Simulation summary

B2GP-PLYP-D3(BJ)//ωB97X-D3(BJ) gives dissociative ionization of gaseous Sn(SiH₃) by electron impact yielding Sn⁺ + SiH₃ + 2 e⁻ (remark: not checked against measurements) a thermodynamic energy threshold E_thr at 0 K of 9.24 eV.

CCSD(T)//ωB97X-D3(BJ) gives the ionizing collision of an electron with a free AlCl₂(OH) molecule producing AlCl(OH) + Cl⁺ + 2e (remark: not checked against measurements) a thermodynamic energy threshold E_thr at 0 K of 17.94 eV.

r2SCAN-D4//ωB97X-D3(BJ) predicts that the gas-phase ion-pair formation e⁻ + YCl3(OMe2) → YCl2(OMe2)⁺ + Cl⁻ + e⁻ (remark: not checked against measurements) has a thermodynamic energy threshold E_thr at 0 K of 7.46 eV.

PBE0-D3(BJ)//ωB97X-D3(BJ) gives the gas-phase dissociative electron attachment e⁻ + SnCl4(NMe3) → SnCl4⁻ + NMe3 (remark: not checked against measurements) a thermodynamic energy threshold E_thr at 0 K of -1.72 eV.

B2GP-PLYP-D3(BJ)//ωB97X-D3(BJ) gives the electron-induced ion-pair dissociation of gaseous InCl₃(CO) into CO⁺ and InCl₃⁻ (remark: not checked against measurements) a thermodynamic energy threshold E_thr at 0 K of 11.97 eV.

PBE0-D3(BJ)//ωB97X-D3(BJ) gives the reaction WOS₂(g) + e⁻ → WOS⁺(g) + S(g) + 2e⁻ (remark: not checked against measurements) a thermodynamic energy threshold E_thr at 0 K of 12.99 eV.

B2GP-PLYP-D3(BJ)//ωB97X-D3(BJ) predicts that the gas-phase ion-pair formation e⁻ + W(iPr)F5 → W(iPr)F4⁺ + F⁻ + e⁻ (remark: not checked against measurements) has a thermodynamic energy threshold E_thr at 0 K of 8.90 eV.

B2GP-PLYP-D3(BJ)//ωB97X-D3(BJ) predicts that the gas-phase dissociative ionization e⁻ + InCpMe2 → InMe2 + Cp⁺ + 2 e⁻ (remark: not checked against measurements) has a thermodynamic energy threshold E_thr at 0 K of 10.88 eV.

r2SCAN-D4//ωB97X-D3(BJ) gives dissociative electron attachment to gas-phase FeI₃ yielding FeI₂⁻ + I (remark: not checked against measurements) a thermodynamic energy threshold E_thr at 0 K of -0.44 eV.

PBE0-D3(BJ)//ωB97X-D3(BJ) predicts that dissociative attachment (e + VI → V + I⁻, gas phase) (remark: not checked against measurements; a ground state's spin is unsure) has a thermodynamic energy threshold E_thr at 0 K of 0.45 eV.

ωB97M-V//ωB97X-D3(BJ) predicts that the dipolar dissociation (DD) channel e⁻ + RhOBr₂ → Br⁻ + [RhOBr]⁺ + e⁻ (gas phase) (remark: not checked against measurements; a ground state's spin is unsure) has a thermodynamic energy threshold E_thr at 0 K of 8.70 eV.

ωB97M-V//ωB97X-D3(BJ) gives the gas-phase reaction e + GeH(OH) → OH⁺ + GeH + 2e (remark: not checked against measurements) a thermodynamic energy threshold E_thr at 0 K of 17.22 eV.